DFT results

DFT-r2SCAN predicts that the (100) surface of Cs4BaCaH8 (Cmmm) has a surface energy per unit area of 0.13 J m⁻².

DFT-r2SCAN predicts that the (114) surface of Ti9O2N8 (P-1) has a surface energy per unit area of 1.40 J m⁻².

DFT-PBEsol predicts that the (105) surface of AcNi2B2 (I4/mmm) (no spin) has a surface energy per unit area of 1.58 J m⁻².

DFT-r2SCAN gives the (101) surface of double perovskite LiLa2SbO6 a surface energy per unit area of 1.05 J m⁻².